Simulation summary

lead hexafluorozirconate (PbZrF6) (Cmme) by PBEsol (remark: doubtful) => hole effective mass (harmonic mean over directions) 0.888 m0
SrGeSe2 (Pmc21) by r2SCAN => hole effective mass (harmonic mean over directions) 0.397 m0
Pb3Nb2O8 (R-3m) by PBEsol => hole effective mass (harmonic mean over directions) 0.867 m0
Ca2TeF2 (P-3m1), (11-20) in-plane biaxial strain of -0.5% by AM05 (remark: doubtful) => hole effective mass (harmonic mean over directions) 0.628 m0
NaLiGeTeO6 (R3) by PBEsol (remark: doubtful) => hole effective mass (harmonic mean over directions) 4.828 m0
LiBiO3 (R3c) by PBEsol => hole effective mass (harmonic mean over directions) 1.955 m0, shear modulus (VRH average) 66.44 GPa, polycrystalline Young's modulus (Hill) 162.2 GPa, elastic stiffness coefficient c11 177.4 GPa, elastic stiffness coefficient c12 47.44 GPa
magnesium metagermanate (MgGeO3) (P21/m), uniaxially strained by -1.5% along [010] by r2SCAN+D3(BJ) => hole effective mass (harmonic mean over directions) 3.571 m0, strain energy 2.721 meV/atom, axial stress under uniaxial loading (tensile positive) -4.793 GPa
B2PAs (I-42d), uniaxially strained by -0.8% along [001] by GFN1-xTB (tight binding) => hole effective mass (harmonic mean over directions) 0.232 m0, strain energy 0.627 meV/atom, axial stress under uniaxial loading (tensile positive) -2.016 GPa
Ga4In4P5As3 (Pmm2) by GAM => hole effective mass (harmonic mean over directions) 0.116 m0
tetragonal SiS2 (I-42d), at 6 GPa by LDA => hole effective mass (harmonic mean over directions) 0.926 m0
C6H13ClN2 (Cmc21), at 1 GPa by rVV10 (remark: doubtful: two programs disagree under rVV10) => hole effective mass (harmonic mean over directions) 5.717 m0
Zr2PtS6 (C2/m), at 6 GPa by rVV10 => hole effective mass (harmonic mean over directions) 0.432 m0
AgScSiSe4 (I-4) by PBEsol => hole effective mass (harmonic mean over directions) 1.944 m0, shear modulus (VRH average) 9.34 GPa, polycrystalline Young's modulus (Hill) 25.60 GPa, elastic stiffness coefficient c11 46.06 GPa, elastic stiffness coefficient c12 37.46 GPa
LiSb3O4Br2 (Amm2), (100) in-plane biaxial strain of +1% by r2SCAN+D4+SOC => hole effective mass (harmonic mean over directions) 0.893 m0, strain energy 1.456 meV/atom, ⟨σ_∥⟩ (tension positive) 1.315 GPa
BaSrIn4O8 (P-31m) by PBEsol (remark: doubtful) => hole effective mass (harmonic mean over directions) 3.028 m0
LiCd2GaSe4 (I-42m) by r2SCAN => hole effective mass (harmonic mean over directions) 0.397 m0